DFT results

## HfNi2Si (space group Pmma)
DFT (PBEsol) results
V/N: 13.2 Å³/atom

## SrReSi (space group P4/nmm)
HISS results
V/N: 23.8 Å³/atom